DFT results

palladium monosilicide (PdSi) (space group Pnma, no. 62), suspended (010)-oriented film, 0.69 nm in thickness,, at 300 K, for charge transport in the [001] direction in a slab of 4 atomic planes | r2SCAN (remark: not checked against measurements) | width-normalized ballistic conductance at ΔEF = -0.2 eV 3.13 G₀/nm | width-normalized ballistic conductance at ΔEF = -0.1 eV 3.43 G₀/nm | width-normalized ballistic conductance at ΔEF = +0.1 eV 3.30 G₀/nm | width-normalized ballistic conductance at ΔEF = +0.2 eV 3.51 G₀/nm
Ru (space group P63/mmc), free-standing 0.68 nm thick (11-20) film, 5 atomic layers, with 5 N atoms/nm² adsorbed in an ordered layer on the top face, 300 K, current along [0001] | r2SCAN (remark: not checked against measurements; magnetic here, unlike the bulk, perhaps spuriously; functionals differ widely on its moments) | ballistic conductance divided by width (Gb/W) 8.49 G₀/nm | Sharvin conductance per unit cross section GSh/A 0.971 ×10¹⁵ S/m² | ballistic conductance per unit area relative to bulk 0.578 | electrical conductivity normalized to the bulk value for the same constant relaxation time 0.224 | majority-spin fraction of the ballistic conductance 55 % | fraction of the adsorbate-free film's ballistic conductance along the same lattice direction 0.875
tantalum monocarbide (TaC) (space group Fm-3m, no. 225), suspended (100)-oriented film, 2.23 nm in thickness,, at 300 K, for charge transport in the [011] direction in a slab of 10 atomic planes | RPBE on rescaled r2SCAN geometries (remark: not checked against measurements) | width-normalized ballistic conductance at ΔEF = -0.2 eV 26.9 G₀/nm | width-normalized ballistic conductance at ΔEF = -0.1 eV 27.8 G₀/nm | width-normalized ballistic conductance at ΔEF = +0.1 eV 30.1 G₀/nm | width-normalized ballistic conductance at ΔEF = +0.2 eV 34.2 G₀/nm
titanium disilicide (TiSi2) (space group Fddd, no. 70), suspended (111)-oriented film, 0.87 nm in thickness,, a < b < c setting, 14 atomic layers, Si-terminated on both faces with the cut 0.28 Å above the next Si layer, ordered O adlayer of 4.4 atoms/nm² on the top face, 300 K, current along [10-1] | PBEsol on rescaled r2SCAN geometries (remark: not checked against measurements; partly reconstructed from the ideal cut) | width-normalized ballistic conductance at ΔEF = -0.2 eV 4.08 G₀/nm | width-normalized ballistic conductance at ΔEF = -0.1 eV 3.92 G₀/nm | width-normalized ballistic conductance at ΔEF = +0.1 eV 3.16 G₀/nm | width-normalized ballistic conductance at ΔEF = +0.2 eV 3.06 G₀/nm
cobalt (Co) (space group P63/mmc, no. 194), suspended (10-10)-oriented film, 1.7 nm in thickness,, 16-atomic-layer slab, Co termination on both sides, each cut 0.71 Å above the adjacent layer, 300 K, current ∥ [0001] | PBEsol (remark: not checked against measurements) | ballistic conductance divided by width (Gb/W) 23.5 G₀/nm | Sharvin conductance per unit cross section GSh/A 1.07 ×10¹⁵ S/m² | ballistic conductance per unit area relative to bulk 0.771 | electrical conductivity normalized to the bulk value for the same constant relaxation time 0.653 | majority-spin fraction of the ballistic conductance 34 %
cobalt monosilicide (CoSi) (space group P213, no. 198), suspended (100)-oriented film, 3.07 nm in thickness,, at 300 K, transport along the better-conducting in-plane <100> axis, 56 atomic layers thick, two Co/Si surfaces each cut 1.32 Å above the adjacent Co/Si layer | r2SCAN (remark: not checked against measurements; magnetic here, unlike the bulk, perhaps spuriously; functionals differ widely on its moments) | width-normalized ballistic conductance at ΔEF = -0.2 eV 7.80 G₀/nm | width-normalized ballistic conductance at ΔEF = -0.1 eV 4.71 G₀/nm | width-normalized ballistic conductance at ΔEF = +0.1 eV 5.17 G₀/nm | width-normalized ballistic conductance at ΔEF = +0.2 eV 5.73 G₀/nm
NbSi2 (space group P6222), free-standing 0.43 nm thick (10-11) film, 11 atomic layers, both faces Si-terminated and cut 0.67 Å above the next Si layer, 300 K, current along [11-2-3] | PBEsol on rescaled r2SCAN geometries (remark: not checked against measurements; the relaxation wasn't fully converged; functionals differ widely on its moments) | ballistic conductance divided by width (Gb/W) 2.24 G₀/nm | Sharvin conductance per unit cross section GSh/A 0.406 ×10¹⁵ S/m² | ballistic conductance per unit area relative to bulk 1.08 | electrical conductivity normalized to the bulk value for the same constant relaxation time 0.355 | majority-spin fraction of the ballistic conductance 47 %
niobium arsenide (NbAs) (space group I41md, no. 109), suspended (112)-oriented film, 0.68 nm in thickness,, 6 atomic layers thick, different top and bottom surfaces, ordered adsorption of H (3.2 atoms/nm²) on the Nb-terminated top only, conduction along [11-1] at 300 K | RPBE on rescaled r2SCAN geometries (remark: not checked against measurements; functionals differ widely on its moments; very sensitive to the Fermi level) | ballistic conductance divided by width (Gb/W) 0.912 G₀/nm | Sharvin conductance per unit cross section GSh/A 0.103 ×10¹⁵ S/m² | ballistic conductance per unit area relative to bulk 3.24 | electrical conductivity normalized to the bulk value for the same constant relaxation time 1.49 | majority-spin fraction of the ballistic conductance 56 % | fraction of the adsorbate-free film's ballistic conductance along the same lattice direction 0.777
rhenium (Re) (space group P63/mmc, no. 194), suspended (0001)-oriented film, 0.67 nm in thickness,, at 300 K, for charge transport in the [11-20] direction in a slab of 3 atomic planes | r2SCAN (remark: not checked against measurements) | ballistic conductance divided by width (Gb/W) 15.4 G₀/nm | Sharvin conductance per unit cross section GSh/A 1.78 ×10¹⁵ S/m² | ballistic conductance per unit area relative to bulk 1.60 | electrical conductivity normalized to the bulk value for the same constant relaxation time 1.61
Pd2Al3 (space group P-3m1), free-standing 0.42 nm thick (11-20) film, 2 atomic layers, 300 K, current along [1-100] | PBEsol on rescaled r2SCAN geometries (remark: not checked against measurements) | width-normalized ballistic conductance at ΔEF = -0.2 eV 5.40 G₀/nm | width-normalized ballistic conductance at ΔEF = -0.1 eV 5.89 G₀/nm | width-normalized ballistic conductance at ΔEF = +0.1 eV 4.86 G₀/nm | width-normalized ballistic conductance at ΔEF = +0.2 eV 4.14 G₀/nm
Nb (space group Im-3m), free-standing 0.7 nm thick (110) film, 3 atomic layers, with 6.4 N atoms/nm² adsorbed in an ordered layer on the top face, 300 K, current along [001] | r2SCAN (remark: not checked against measurements) | width-normalized ballistic conductance at ΔEF = -0.2 eV 10.7 G₀/nm | width-normalized ballistic conductance at ΔEF = -0.1 eV 10.8 G₀/nm | width-normalized ballistic conductance at ΔEF = +0.1 eV 10.4 G₀/nm | width-normalized ballistic conductance at ΔEF = +0.2 eV 11.0 G₀/nm
ditungsten nitride (W2N) (space group I41/amd, no. 141), suspended (101)-oriented film, 0.75 nm in thickness,, 12-atomic-layer slab, W-terminated on both sides, each cut 0.94 Å above the next N/W layer, transport along [010] at 300 K | PBEsol on rescaled r2SCAN geometries (remark: not checked against measurements; functionals differ widely on its moments) | width-normalized ballistic conductance at ΔEF = -0.2 eV 4.90 G₀/nm | width-normalized ballistic conductance at ΔEF = -0.1 eV 4.90 G₀/nm | width-normalized ballistic conductance at ΔEF = +0.1 eV 5.91 G₀/nm | width-normalized ballistic conductance at ΔEF = +0.2 eV 3.71 G₀/nm
purple gold (AuAl2) (space group Fm-3m, no. 225), suspended (110)-oriented film, 0.85 nm in thickness,, at 300 K, for charge transport in the [1-10] direction in a slab of 4 atomic planes | r2SCAN (remark: not checked against measurements) | ballistic conductance divided by width (Gb/W) 7.14 G₀/nm | Sharvin conductance per unit cross section GSh/A 0.651 ×10¹⁵ S/m² | ballistic conductance per unit area relative to bulk 0.914 | electrical conductivity normalized to the bulk value for the same constant relaxation time 0.649
NiSi (space group Pnma), free-standing 1.11 nm thick (001) film, 16 atomic layers, both faces Si-terminated and cut 0.59 Å above the next Ni layer, with 5.9 O atoms/nm² adsorbed in an ordered layer on the top face, 300 K, current along [010] | PBEsol on rescaled r2SCAN geometries (remark: not checked against measurements) | ballistic conductance divided by width (Gb/W) 5.84 G₀/nm | Sharvin conductance per unit cross section GSh/A 0.407 ×10¹⁵ S/m² | ballistic conductance per unit area relative to bulk 0.705 | electrical conductivity normalized to the bulk value for the same constant relaxation time 0.593 | fraction of the adsorbate-free film's ballistic conductance along the same lattice direction 0.770
Os2Al3 (space group I4/mmm), free-standing 1.1 nm thick (110) film, 5 atomic layers, 300 K, current along [1-1-1] | PBEsol + non-self-consistent spin-orbit coupling on rescaled r2SCAN geometries (remark: not checked against measurements) | ballistic conductance divided by width (Gb/W) 5.37 G₀/nm | Sharvin conductance per unit cross section GSh/A 0.379 ×10¹⁵ S/m² | ballistic conductance per unit area relative to bulk 1.32 | electrical conductivity normalized to the bulk value for the same constant relaxation time 0.787
triniobium aluminide (Nb3Al) (space group Pm-3n, no. 223), suspended (111)-oriented film, 1.09 nm in thickness,, 15-atomic-layer slab, Al termination on both surfaces, 300 K, current ∥ [10-1] | RPBE on rescaled r2SCAN geometries (remark: not checked against measurements) | ballistic conductance divided by width (Gb/W) 3.22 G₀/nm | Sharvin conductance per unit cross section GSh/A 0.227 ×10¹⁵ S/m² | ballistic conductance per unit area relative to bulk 0.230 | electrical conductivity normalized to the bulk value for the same constant relaxation time 0.110
tungsten disilicide (WSi2) (space group I4/mmm, no. 139), suspended (110)-oriented film, 1.14 nm in thickness,, slab of 5 atomic layers, ordered N adlayer (5.6 atoms/nm²) on the top surface, 300 K, transport along [1-1-1] | RPBE on rescaled r2SCAN geometries (remark: not checked against measurements) | ballistic conductance divided by width (Gb/W) 6.50 G₀/nm | Sharvin conductance per unit cross section GSh/A 0.439 ×10¹⁵ S/m² | ballistic conductance per unit area relative to bulk 2.76 | electrical conductivity normalized to the bulk value for the same constant relaxation time 1.15 | fraction of the adsorbate-free film's ballistic conductance along the same lattice direction 1.03
tantalum mononitride (TaN) (space group Fm-3m, no. 225), suspended (100)-oriented film, 3.08 nm in thickness,, at 300 K, for charge transport in the [001] direction in a slab of 14 atomic planes | PBEsol + non-self-consistent spin-orbit coupling on rescaled r2SCAN geometries (remark: not checked against measurements; partly reconstructed from the ideal cut) | ballistic conductance divided by width (Gb/W) 48.4 G₀/nm | Sharvin conductance per unit cross section GSh/A 1.22 ×10¹⁵ S/m² | ballistic conductance per unit area relative to bulk 0.868 | electrical conductivity normalized to the bulk value for the same constant relaxation time 0.746
HfN (space group Fm-3m), free-standing 0.23 nm thick (100) film, 1 atomic layer, 300 K, current along [011] | PBEsol + non-self-consistent spin-orbit coupling on rescaled r2SCAN geometries (remark: not checked against measurements; functionals differ widely on its moments) | width-normalized ballistic conductance at ΔEF = -0.2 eV 3.14 G₀/nm | width-normalized ballistic conductance at ΔEF = -0.1 eV 3.61 G₀/nm | width-normalized ballistic conductance at ΔEF = +0.1 eV 4.74 G₀/nm | width-normalized ballistic conductance at ΔEF = +0.2 eV 5.19 G₀/nm
palladium silicide (Pd2Si) (space group P-62m, no. 189), suspended (10-10)-oriented film, 1.68 nm in thickness,, [0001] transport at 300 K, 21 atomic layers, two Pd-terminated surfaces with an as-cut outer Pd–Si interlayer distance of 0.34 Å | PBEsol on rescaled r2SCAN geometries (remark: not checked against measurements) | width-normalized ballistic conductance at ΔEF = -0.2 eV 8.87 G₀/nm | width-normalized ballistic conductance at ΔEF = -0.1 eV 7.36 G₀/nm | width-normalized ballistic conductance at ΔEF = +0.1 eV 7.40 G₀/nm | width-normalized ballistic conductance at ΔEF = +0.2 eV 7.84 G₀/nm
Ag (space group Fm-3m), free-standing 1.19 nm thick (111) film, 5 atomic layers, with 6.9 H atoms/nm² adsorbed in an ordered layer on the top face, 300 K, current along [10-1] | r2SCAN (remark: not checked against measurements; the adsorbed layer is unstable against desorbing as molecules) | ballistic conductance divided by width (Gb/W) 8.66 G₀/nm | Sharvin conductance per unit cross section GSh/A 0.566 ×10¹⁵ S/m² | ballistic conductance per unit area relative to bulk 0.624 | electrical conductivity normalized to the bulk value for the same constant relaxation time 0.441 | fraction of the adsorbate-free film's ballistic conductance along the same lattice direction 0.608
Al2Sc (space group Fd-3m, no. 227), suspended (100)-oriented film, 1.83 nm in thickness,, 19 layers, Al on both surfaces, 300 K, current ∥ more conductive in-plane <110> | r2SCAN (remark: not checked against measurements) | ballistic conductance divided by width (Gb/W) 8.50 G₀/nm | Sharvin conductance per unit cross section GSh/A 0.360 ×10¹⁵ S/m² | ballistic conductance per unit area relative to bulk 0.663 | electrical conductivity normalized to the bulk value for the same constant relaxation time 0.465
Ru2Si (space group Pnma, no. 62), suspended (010)-oriented film, 0.2 nm in thickness,, 1-atomic-layer slab, [100] transport direction, 300 K | PBEsol on rescaled r2SCAN geometries (remark: not checked against measurements) | ballistic conductance divided by width (Gb/W) 3.43 G₀/nm | Sharvin conductance per unit cross section GSh/A 1.33 ×10¹⁵ S/m² | ballistic conductance per unit area relative to bulk 2.58 | electrical conductivity normalized to the bulk value for the same constant relaxation time 5.37 | majority-spin fraction of the ballistic conductance 46 %
diplatinum silicide (Pt2Si) (space group I4/mmm, no. 139), suspended (001)-oriented film, 1.29 nm in thickness,, 9-atomic-layer slab, Si termination on both surfaces, 300 K, current ∥ [110] | r2SCAN (remark: not checked against measurements) | ballistic conductance divided by width (Gb/W) 7.22 G₀/nm | Sharvin conductance per unit cross section GSh/A 0.433 ×10¹⁵ S/m² | ballistic conductance per unit area relative to bulk 0.803 | electrical conductivity normalized to the bulk value for the same constant relaxation time 0.521
titanium (Ti) (space group P63/mmc, no. 194), suspended (0001)-oriented film, 1.39 nm in thickness,, at 300 K, for charge transport in the [11-20] direction in a slab of 6 atomic planes | r2SCAN (remark: not checked against measurements; magnetic here, unlike the bulk, perhaps spuriously; functionals differ widely on its moments) | ballistic conductance divided by width (Gb/W) 9.91 G₀/nm | Sharvin conductance per unit cross section GSh/A 0.552 ×10¹⁵ S/m² | ballistic conductance per unit area relative to bulk 0.901 | electrical conductivity normalized to the bulk value for the same constant relaxation time 0.798 | majority-spin fraction of the ballistic conductance 59 %
Cu (space group Fm-3m), free-standing 3.1 nm thick (111) film, 15 atomic layers, with 9 O atoms/nm² adsorbed in an ordered layer on the top face, 300 K, current along [10-1] | RPBE on rescaled r2SCAN geometries (remark: not checked against measurements; functionals differ widely on its moments) | ballistic conductance divided by width (Gb/W) 34.2 G₀/nm | Sharvin conductance per unit cross section GSh/A 0.833 ×10¹⁵ S/m² | ballistic conductance per unit area relative to bulk 0.745 | electrical conductivity normalized to the bulk value for the same constant relaxation time 0.559 | fraction of the adsorbate-free film's ballistic conductance along the same lattice direction 0.752
Ta2N (space group P-3m1), free-standing 0.71 nm thick (10-10) film, 8 atomic layers, both faces Ta-terminated and cut 0.89 Å above the next Ta layer, 300 K, current along [0001] | r2SCAN (remark: not checked against measurements; magnetic here, unlike the bulk, perhaps spuriously; functionals differ widely on its moments) | width-normalized ballistic conductance at ΔEF = -0.2 eV 6.36 G₀/nm | width-normalized ballistic conductance at ΔEF = -0.1 eV 5.65 G₀/nm | width-normalized ballistic conductance at ΔEF = +0.1 eV 6.80 G₀/nm | width-normalized ballistic conductance at ΔEF = +0.2 eV 6.75 G₀/nm
MoSi2 (space group I4/mmm), free-standing 2.94 nm thick (110) film, 13 atomic layers, with 5.6 F atoms/nm² adsorbed in an ordered layer on the top face, 300 K, current along [1-10] | PBEsol on rescaled r2SCAN geometries (remark: not checked against measurements) | width-normalized ballistic conductance at ΔEF = -0.2 eV 9.45 G₀/nm | width-normalized ballistic conductance at ΔEF = -0.1 eV 7.41 G₀/nm | width-normalized ballistic conductance at ΔEF = +0.1 eV 8.89 G₀/nm | width-normalized ballistic conductance at ΔEF = +0.2 eV 8.63 G₀/nm
Pt2Al3 (space group P-3m1), free-standing 1.06 nm thick (01-12) film, 15 atomic layers, 300 K, current along [2-1-10] | r2SCAN (remark: not checked against measurements) | width-normalized ballistic conductance at ΔEF = -0.2 eV 7.77 G₀/nm | width-normalized ballistic conductance at ΔEF = -0.1 eV 7.30 G₀/nm | width-normalized ballistic conductance at ΔEF = +0.1 eV 6.27 G₀/nm | width-normalized ballistic conductance at ΔEF = +0.2 eV 5.51 G₀/nm
trimolybdenum silicide (Mo3Si) (space group Pm-3n, no. 223), suspended (100)-oriented film, 0.18 nm in thickness,, 1 atomic layer, Mo/Si planes on both faces, 300 K, current along the in-plane ⟨100⟩ axis of lower conductance | PBEsol + non-self-consistent spin-orbit coupling on rescaled r2SCAN geometries (remark: not checked against measurements; partly reconstructed from the ideal cut; functionals differ widely on its moments; very sensitive to the Fermi level) | width-normalized ballistic conductance at ΔEF = -0.2 eV 1.59 G₀/nm | width-normalized ballistic conductance at ΔEF = -0.1 eV 1.01 G₀/nm | width-normalized ballistic conductance at ΔEF = +0.1 eV 2.14 G₀/nm | width-normalized ballistic conductance at ΔEF = +0.2 eV 2.74 G₀/nm
titanium aluminide (TiAl) (space group P4/mmm, no. 123), suspended (111)-oriented film, 1.39 nm in thickness,, orientations relative to the four-atom cell axes, thickness of 6 atomic planes, conduction along [11-2] at 300 K | PBEsol on rescaled r2SCAN geometries (remark: not checked against measurements; a lower magnetic state may have been missed) | width-normalized ballistic conductance at ΔEF = -0.2 eV 9.14 G₀/nm | width-normalized ballistic conductance at ΔEF = -0.1 eV 9.39 G₀/nm | width-normalized ballistic conductance at ΔEF = +0.1 eV 9.18 G₀/nm | width-normalized ballistic conductance at ΔEF = +0.2 eV 9.01 G₀/nm